formula; system; theory; remark; 0/-1 trap level above the valence band edge of amorphous Si3N4 [eV]
Ti on the Si site near the interface of SiO2 on Si3N4; 1.1 Å into the amorphous SiO2 from interface 2, at a site bonded to 1 N + 3 O; r2SCAN; "one site in one model; the same calculation in HSE06 missed its lab check"; 2.42